First-principles data

* NaLi2CrF6 (space group R3): r2SCAN+U effective mass of electrons 21.00 m0
* Ca$_2$MnGeO$_6$ (space group P2$_1$/c, #14): r2SCAN+U effective mass of electrons 1.20 m0
* PbFeO(BO3) (space group Pnma): r2SCAN+U effective mass of electrons 15.00 m0
* CsRb2Tl3Cl6 (space group C2/m): r2SCAN+rVV10 effective mass of electrons 0.51 m0
* CsBa$_2$Al$_2$F$_{11}$ (space group I4/mmm, #139): r2SCAN effective mass of electrons 0.61 m0
* C20H13ClO2S (space group P-1): r2SCAN+rVV10 effective mass of electrons 6.00 m0
* β-zirconium(IV) fluoride: r2SCAN effective mass of electrons 1.40 m0
* TaRuSb (space group F-43m): r2SCAN effective mass of electrons 0.34 m0